[PBEsol] Ba4Cu (space group Pm-3m): lowest zone-center optical phonon frequency (negative if imaginary) = 40.21 cm⁻¹
[r2SCAN] SrAlGaPo4 (space group I222, #23): lowest zone-center optical phonon frequency (negative if imaginary) = 29.51 cm⁻¹
[PBEsol] Sr2MgB2O6 (space group C2/m, #12): lowest zone-center optical phonon frequency (negative if imaginary) = 104.7 cm⁻¹, average κ_L at 300 K = 3.988 W m-1 K-1, average κ_L at 300 K (isotopically pure) = 4.062 W m-1 K-1
[rVV10] sulphur trioxide (space group P21/c, #14), +3% (010) biaxial strain: lowest zone-center optical phonon frequency (negative if imaginary) = 37.39 cm⁻¹